First-principles data

Q: What does HSE06 hybrid DFT give for the (001) face of Ir4Mn [I4/m] (5.7 Å thick film) (remark: not the ground state)?
A: The calculated band gap Eg is 0.00 eV.

Q: What does HSE06 hybrid DFT give for the (11-20) face of Ga2In2PSb3 [R-3m] (9.9 Å thick film)?
A: The calculated band gap Eg is 0.00 eV.

Q: What does HSE06 hybrid DFT give for Nb2TiHfGe2 [I4mm]?
A: The calculated band gap Eg is 0.00 eV.

Task: estimate the HSE06 hybrid DFT result for a 2D form of NpO2F2 [R-3m] (1 ML).
Answer: calculated band gap Eg 3.56 eV

Q: What does DFT (PBEsol) give for the (100) face of WV [Cmmm] (10.7 Å thick film)?
A: The calculated band gap Eg is 0.00 eV.

Task: estimate the HSE06 hybrid DFT result for a (11-20) film of SrAlSiH (about 8 Å thick).
Answer: calculated band gap Eg 0.93 eV

Task: estimate the HSE12 result for the (010) face of SrPS4 [P-1] (12.7 Å thick film).
Answer: calculated band gap Eg 3.80 eV

Task: estimate the HSE06 hybrid DFT result for the (100) face of Ru5V3 [Pbam] (10.4 Å thick film).
Answer: calculated band gap Eg 0.00 eV

Task: estimate the DFT (PBEsol) result for the (11-20) face of anti-CdCl2-type Cs2O (8.3 Å thick film).
Answer: calculated band gap Eg 0.83 eV
When bulk Cs2O (R-3m) is measured, the band gap is 2.0 eV (approximate).

Task: estimate the DFT (PBEsol) result for the (11-20) face of Al2PtBa [R3m] (8.7 Å thick film).
Answer: calculated band gap Eg 0.00 eV

Q: What does DFT (PBEsol) give for Cu4Hf3Si2 [P-62m]?
A: The calculated band gap Eg is 0.00 eV.

Q: What does r2SCAN meta-GGA give for the (110) face of Ni3PdFe2Mn2 [P4/mmm] (7.5 Å thick film)?
A: The calculated band gap Eg is 0.00 eV.